Computed values

Q: What does rigid-ion Morse (force field) give for SnSi2GeO8 (P-1)?
A: The bulk modulus B_0 is 274 GPa.

Task: estimate the PET-MAD-S 1.6 (machine-learned potential) result for ZrSiC2 (Cm).
Answer: Hill-averaged shear modulus G_H 57.25 GPa, Hill-averaged Young's modulus 154.3 GPa, maximum zone-centre phonon frequency ω_max of the modelled cell 884.7 cm^-1, isotropic Poisson ratio (VRH) 0.347, v_L (polycrystal) 7.270 km s⁻¹ and polycrystalline transverse sound velocity 3.517 km s⁻¹

Task: estimate the revPBE result for the (001) surface of alpha-elemental tin (Fd-3m) (6.6 Å film, hydrogen-capped).
Answer: electron affinity χ 4.01 eV

Task: estimate the HSE06@PBE result for a 2D form of ZrPtS2Se2 (Pm) (2 layers) (remark: doubtful).
Answer: E_vac − E_VBM 6.25 eV

Q: What does MACE-MPA-0+D3(BJ) (machine-learned potential) give for the (100) surface of In5P4As (Imm2) (4.2 Å film)?
A: The surface energy is 0.66 J m-2.

Task: estimate the RPBE result for the (11-20) surface of HfSiC2 (R3m) (5.0 Å film).
Answer: electron affinity χ 3.47 eV

Task: estimate the AM05 result for Bi_Ge in ThGeSe (I4/mmm) (1 in 10).
Answer: mean density of states in a window of roughly ±0.4 eV centred on E_F 0.249 states/eV per atom

Q: What does PBEsol give for Cd substituting for Cu in CuAlTe2 (R-3m) (1 in 7) (remark: doubtful)?
A: The mean density of states in a window of roughly ±0.4 eV centred on E_F is 0.349 states/eV per atom.

Q: What does PBE give for the (001) surface of B27 titanium monosilicide (10.0 Å film)?
A: The surface energy is 2.41 J m-2.

Task: estimate the PBEsol result for the (010) surface of indium aluminum arsenide (In2AlAs3) (Imm2) (6.3 Å film).
Answer: computed E_g^dir 0.907 eV

Q: What does PBE give for the (010) surface of SnPbSi3CGe4 (Cm) (5.8 Å film)?
A: The average nearest-neighbour interatomic distance is 2.297 Å, the z_max − z_min of the slab's atomic positions is 4.557 Å and the min. internuclear distance is 1.781 Å.

Task: estimate the r2SCAN result for Hf_Y (20-fold site) in yttrium cobalt boride (YCo4B) (P6/mmm) (1 in 6) (remark: doubtful).
Answer: total spin magnetic moment of the cell 25.8 μ_B